crystal & symmetry & method & remark & result \\
\hline
cubic niobium nitride (100)/hexagonal rhenium(10-10) interface & - & r²SCAN+rVV10 & - & work of separation 3.46 J/m²; shortest distance across 2.06 Å; contact potential -1.82 eV \\
cubic strontium zirconate (100) covered by cubic calcium selenide (100), coincidence cell 2 & - & r²SCAN+rVV10 with HSE06 band edges & - & valence offset (film less substrate) 1.67 eV; conduction offset (film less substrate) -0.336 eV \\
cubic sodium chloride (100)/titanium dioxide (100) [P4$_2$/mnm] interface & - & r²SCAN+rVV10 & - & work of separation 0.227 J/m²; shortest distance across 2.39 Å; interface dipole -0.999 eV \\
Pnma Cr3C(001) on P21/c HfO2(10-1) & - & r²SCAN+rVV10 & this method failed a lab check: work of separation & work of separation 2.94 J/m² \\
orthorhombic LuTc$_2$SiC & Cmcm, no. 63 & DFT (r2SCAN) & - & energy of formation -0.57 eV/atom \\
Y3Si5 on InAs(001) & - & DFT (r2SCAN) & - & interface energy 0.518 J/m² \\
orthorhombic Nb$_2$B$_3$(010)/monoclinic tantalum pentoxide (111) interface & - & r²SCAN+rVV10 & - & shortest distance across 1.94 Å; interface dipole -0.227 eV \\
orthorhombic Mg$_2$Zn$_2$InNS$_4$ & Pca2$_1$, no. 29 & an estimate of the branch point (r²SCAN) & - & height of the branch point above the valence-band top 1.76 eV \\
orthorhombic antiperovskite Sr$_3$SiO(010) covered by cubic sodium fluoride (100) & - & r²SCAN+rVV10 with HSE06 band edges & - & valence offset (film less substrate) -6.58 eV; conduction offset (film less substrate) 1.57 eV \\
film of cubic LaPt$_2$(100) on cubic copper(I) iodide (110) & - & r²SCAN+rVV10 with HSE06 band edges & this method failed a lab check: a barrier's change between two metals on one substrate & electron barrier 1.40 eV; hole barrier 1.16 eV \\
monoclinic Na$_2$AlSi$_3$ON$_5$ & Pc, no. 7 & DFT (r2SCAN) & - & bulk modulus 176 GPa \\
NaTl-type LiGa(110)/cubic MgSe$_2$(100) interface & - & r²SCAN+rVV10 & this method failed a lab check: work of separation & work of separation 1.77 J/m² \\
film of hexagonal cobalt(0001) on rhombohedral aluminum fluoride (10-11) & - & r²SCAN+rVV10 with HSE06 band edges & this method failed a lab check: a barrier's change between two metals on one substrate & electron barrier 3.97 eV; hole barrier 6.78 eV \\
ZnAl$_2$O$_4$ spinel & Fd-3m, no. 227 & DFT (r2SCAN) & - & net moment 0.00 μB/atom \\
cubic zinc selenide (100) covered by rhombohedral La$_4$Ti$_3$O$_{12}$(10-14) & - & r²SCAN+rVV10 with HSE06 band edges & - & valence offset (film less substrate) -2.51 eV; conduction offset (film less substrate) -0.352 eV \\
Cu on amorphous Al2O3 & - & DFT (r2SCAN) & a learned potential made the glass; this method failed a lab check: effective work function on HfO₂ & effective work function 4.11 eV \\
α-W(100)/orthorhombic AuSn$_4$(010) interface & - & r²SCAN+rVV10 & - & work of separation 3.32 J/m²; shortest distance across 2.74 Å; contact potential 0.0162 eV \\
cobalt(0001) on a X2 oxyorthosilicate-structured yttrium orthosilicate (001) substrate & - & r²SCAN+rVV10 & - & spacing 1.48 Å \\
Ga on Ge(110) & - & r²SCAN with HSE06 band edges & - & electron barrier 0.733 eV; hole barrier -0.0805 eV \\
cubic rubidium hexachloroplatinate (100) covered by cubic indium oxide (100) & - & r²SCAN+rVV10 with HSE06 band edges & - & valence offset (film less substrate) -0.102 eV; conduction offset (film less substrate) -0.514 eV \\
fcc platinum(110)/cubic cesium lead fluoride (110) interface & - & r²SCAN+rVV10 & this method failed a lab check: work of separation & work of separation 0.893 J/m² \\
zinc sulfide (110)–niobium diboride interface & - & DFT (r2SCAN) & - & interface energy 1.06 J/m² \\
hexagonal thulium(10-10)/cubic calcium sulfide (100) interface & - & r²SCAN+rVV10 & - & shortest distance across 2.73 Å; interface dipole 1.42 eV \\
L12 VIr$_3$(110)/cubic cobalt disilicide (110) interface, coincidence cell 2 & - & r²SCAN+rVV10 & - & work of separation 4.73 J/m²; shortest distance across 2.35 Å; contact potential -0.239 eV \\
tetragonal LiZnBe$_5$BO$_8$ & P-42m, no. 111 & DFT (r2SCAN) & - & net moment 0.00 μB/atom \\
scheelite calcium tungstate (112) covered by tetragonal calcium molybdate (112), coincidence cell 3 & - & r²SCAN+rVV10 with HSE06 band edges & - & valence offset (film less substrate) -0.0990 eV; conduction offset (film less substrate) -0.860 eV \\
orthorhombic cobalt sulfarsenide (010) covered by tetragonal zirconia(001) & - & r²SCAN+rVV10 with HSE06 band edges & - & valence offset (film less substrate) -2.57 eV; conduction offset (film less substrate) 1.34 eV \\
V2ReCo & P42/mmc & DFT (r2SCAN) & - & bulk modulus 254 GPa \\
cubic scandium antimonide (100)/cubic calcium selenide (100) interface & - & r²SCAN+rVV10 & - & shortest distance across 2.88 Å; interface dipole 1.34 eV \\
film of C40 niobium digermanide (10-10) on cubic aluminum arsenide (110) & - & r²SCAN+rVV10 with HSE06 band edges & this method failed a lab check: a barrier's change between two metals on one substrate & electron barrier 0.946 eV; hole barrier 1.03 eV \\
Fm-3m MgO(100) on P63/mmc InGaO3(11-20) & - & r²SCAN+rVV10 & - & work of separation 1.07 J/m²; shortest distance across 2.19 Å; interface dipole -0.699 eV \\
orthorhombic HoCoNi$_2$Be$_2$(010) surface & Cmmm, no. 65 & DFT (r2SCAN) & - & surface energy 2.22 J/m2 \\